First-principles data

Task: estimate the r²SCAN+rVV10 result for PF3 adsorbed on α-cristobalite SiO2(101) with 4.9 single silanols per nm² (coverage 0.61 per nm², intact).
Answer: sum of the net atomic Bader charges over the adsorbate -0.01 e and adsorbate-induced shift of the vacuum level -0.16 eV

Task: estimate the rev-vdW-DF2 result for IrH(PF3)4 adsorbed on the Ir(111) surface precovered with 5.0 × 10^14 P atoms/cm² (A = 1.61 nm²).
Answer: Bader net charge Q_ads -0.06 e, adsorbate-induced work function change -0.01 eV and harmonic ν_max of the adsorbate 2063 cm-1